r2SCAN molecular dynamics predicts that the recoil ejection of HfF3 from the surface of initially bare amorphous HfO2, then modified (added HF: 15.1 per nm²) (kick along the outward normal to the group HfF3 as a whole, which has 3 Hf-F bonds to the surface and whose Hf lies 1.54 Å below the highest atom, 1.19 nm² cell at 0 K, one trajectory after a recoil of 14.88 eV, the departing fragment being the kicked atoms with any ligands that hung on them, less any that have broken away) (remark: may be off, as the trajectory didn't conserve energy well; a learned potential made the glass) has a height gained by the departing fragment at t = 14.8 fs of 0.51 Å, a height gained by the departing fragment at t = 31.3 fs of 1.04 Å, a height gained by the departing fragment at t = 47.8 fs of 1.52 Å, a height gained by the departing fragment at t = 67.3 fs of 2.03 Å, a height gained by the departing fragment at t = 88.3 fs of 2.52 Å and a height gained by the departing fragment at t = 110.8 fs of 3.02 Å.